First-principles data

We ran PBEsol (partly with r²SCAN force constants) + T-matrix and Boltzmann transport on a C dopant on a N site (C$_\text{N}$) in beta-trisilicon tetranitride (N 2c site on the threefold axis, -1 charge state, free-carrier scattering neglected, defect concentration 1 × 10²⁰ cm⁻³) (remark: the same calculation in r2SCAN missed its lab check on dopants that give free carriers; the defect's scattering is probably a little low; the change in the bonds probably reaches beyond the atoms calculated; this method makes the pure crystal's conductivity far too high) and found that its lattice thermal conductivity perpendicular to the c axis at 300 K is 101 W/m·K and its lattice thermal conductivity along the c axis at 300 K is 224 W/m·K.
We ran rev-vdW-DF2 on the reaction SiClOH* → SiOH* + Cl* on Ru/Si-terminated CsCl-type RuSi(110) (remark: not checked against measurements) and found that its ΔE$_{rxn}$ (species adsorbed separately) is 0.42 eV.
When the gas-phase dissociation SiCl3(Me-amd) → SiCl2(Me-amd) + Cl (Me-amd: N,N'-dimethylacetamidinato) is calculated with r²SCAN-D4//ωB97X-D3(BJ) (remark: not checked against measurements), the D_0 is 4.47 eV.
We ran B2GP-PLYP-D3(BJ)//ωB97X-D3(BJ) on the dissociation of gaseous RuCl₂(OH) into RuCl₂ and OH (remark: not checked against measurements; a ground state's spin is unsure) and found that its D_0 is 2.47 eV.
We ran DD-RSH-CAM on a vanadium dopant on an Al site in Al$_{7}$BN$_{8}$ (Cm, monoclinic) (ordered compound, not a random alloy, Wyckoff site 4b, 4 × N at d$_{avg}$ = 1.90 Å) (remark: a charge may not be stable; this method missed its lab check on levels) and found that its zero-phonon line for electron capture in charge state +1 is 3.59 eV, its relaxation energy for electron capture in charge state +1 is 0.96 eV, its mean phonon energy ħω for electron capture at q = +1 is 95 meV, its lower limit on the Huang–Rhys factor for electron capture by a center of charge +1 is 10.0, its classical barrier for electron capture by multiphonon emission at a center of charge +1 is 1.80 eV and its peak emission energy E$_{em}$ for electron capture at charge +1 (if radiative) is 2.63 eV.
We ran PBE0-D3(BJ)//ωB97X-D3(BJ) on the gas-phase dissociative electron attachment e⁻ + SeCl(NEtMe) → Se(NEtMe)⁻ + Cl (remark: not checked against measurements) and found that its reaction threshold energy from thermochemistry at 0 K is 1.23 eV.
We ran optB88-vdW//r²SCAN+rVV10 on the reaction [C2H3O2]* + HfCp2Cl2 → Cl* + [C2H3O2]Hf(C5H5)2Cl (HfCp2Cl2 = dichlorobis(cyclopentadienyl)hafnium) at a full inhibitor layer of acetic acid (bound by AcOH + OH* → C2H3O2* + H2O; 3.4 per nm²) on non-crystalline SiO$_{2}$ with 4.1 surface OH groups per square nanometer (lateral cell area: 1.45 nm²) (remark: not checked against measurements; a spectator ligand has slipped on or left its metal; from a constrained structure, not a true saddle; one patch of a glass that a learned potential made; the slab has a lower form) and found that its apparent activation energy relative to the separated reactants is 1.04 eV and its activation barrier from the adsorbed state is 2.21 eV.
We ran ωB97M-V/C-PCM//B3LYP-D4 on the aqueous cleavage of the Si-O bond of SiF3-OSi(OH)3 (a cluster model of SiO2) by H3PO4 with H3O⁺ (3 further explicit waters, etchant at 1 mol/L, its parts already together, associative path) (remark: this method missed its lab check) and found that its overall free-energy barrier ΔG‡ (25 °C, largest climb from the reactants or any earlier minimum) is 64.9 kJ/mol and its common logarithm of the transition-state theory (TST) rate per bond per second with 1 molar pre-associated etchant at 25 °C is 1.4.
We ran B2GP-PLYP-D3(BJ)//ωB97X-D3(BJ) on the reaction W(CO)$_{5}$(PH$_{3}$)(g) + e⁻ → W(CO)$_{5}$⁺(g) + PH$_{3}$(g) + 2e⁻ (remark: not checked against measurements) and found that its reaction threshold energy from thermochemistry at 0 K is 10.27 eV.
We ran r²SCAN+rVV10 on (0001)-oriented wurtzite ZnO between short-circuited silicon-terminated CoSi$_{2}$(111) electrodes (8 cation planes thick, fluorite-type CoSi2 strained to fit the film, abrupt single-domain model, planes counted from the interface that the polarization points away from) (remark: not checked against measurements; an electrode reconstructed) and found that its local density of states at the Fermi energy in cation plane 7 is 0.0033 per eV per cation and its local density of states at the Fermi energy in cation plane 8 is 0.027 per eV per cation.
We ran ωB97M-V//ωB97X-D3(BJ) on gaseous CrO2Cl (name: chlorodioxochromium) and found that its ΔE for cation relaxation from the neutral equilibrium structure is -0.40 eV and its anion relaxation energy (E$_{relaxed}$ − E$_{neutral}$ geometry) is -0.41 eV.
When the transition state of the gas-phase reaction Ru(chd)(CO)2 + Si(CH3)(OSiH3)3 → Ru(Si(OSiH3)3)(CH3)(chd)(CO)2 (singlet path; second reactant: a molecular model of a methyl; surface modeled: a low-k organosilicate; chd: 1,3-cyclohexadiene) is calculated with ωB97X-D3(BJ), the imaginary frequency magnitude is 172 1/cm and the sum of Hirshfeld charges on the atoms of the first reactant is 0.10 e.